Simulation summary

trigonal B7 Hf2 Hg1 Mg2 [P3̄m1]
functional: r2SCAN
calculated density: 8.45 g cm⁻³
energy relative to competing phases: 24 meV per atom
cohesive energy: 5.60 eV per atom
DOS(E_F): 0.13 per eV per atom

full-Heusler Fe₂NbAl [Fm3̄m]
functional: r2SCAN
calculated density: 7.60 g cm⁻³
energy relative to competing phases: 21 meV per atom
cohesive energy: 5.05 eV per atom

Zn5Re2N8 [I-4m2]
functional: r2SCAN
calculated density: 7.06 g cm⁻³
energy relative to competing phases: 26 meV per atom
cohesive energy: 4.17 eV per atom

Ir12Ga12Ge16H [R-3m], no spin
functional: r2SCAN
calculated density: 10.73 g cm⁻³
cohesive energy: 4.86 eV per atom
DOS(E_F): 0.233 per eV per atom

orthorhombic B8 Hf5 In2 [Immm]
functional: r2SCAN
calculated density: 10.44 g cm⁻³
energy relative to competing phases: 89 meV per atom
cohesive energy: 6.56 eV per atom
DOS(E_F): 0.24 per eV per atom

cubic silver thioarsenite [P2₁3]
functional: r2SCAN
calculated density: 4.90 g cm⁻³
cohesive energy: 3.05 eV per atom
measured: Ag3AsS3 (proustite, R3c): density 5.57 g/cm³ (pure)

cubic germanium nitride [I4̄3d]
functional: r2SCAN
calculated density: 5.74 g cm⁻³
energy relative to competing phases: 57 meV per atom
cohesive energy: 4.47 eV per atom
measured: Ge3N4 (phase not stated): density 5.25 g/cm³ (300 K)

tetragonal Co1 Mg1 S2 [I4̄2d]
functional: r2SCAN
calculated density: 2.99 g cm⁻³
energy relative to competing phases: 60 meV per atom
cohesive energy: 4.12 eV per atom

Co8Ru8InAl15 [P4/nmm]
functional: r2SCAN
calculated density: 7.40 g cm⁻³
cohesive energy: 5.10 eV per atom
DOS(E_F): 0.281 per eV per atom

orthorhombic Cu1 Mg2 [Fddd]
functional: r2SCAN
calculated density: 3.52 g cm⁻³
energy relative to competing phases: -34 meV per atom
cohesive energy: 2.54 eV per atom
DOS(E_F): 0.28 per eV per atom

tetragonal B2 C2 Lu1 [P4/mbm]
functional: r2SCAN
calculated density: 7.57 g cm⁻³
energy relative to competing phases: 30 meV per atom
cohesive energy: 6.87 eV per atom
DOS(E_F): 0.15 per eV per atom

monoclinic Co1 Na1 Ni1 O4 [C2/m]
functional: r2SCAN+U+rVV10
calculated density: 4.65 g cm⁻³
energy relative to competing phases: 32 meV per atom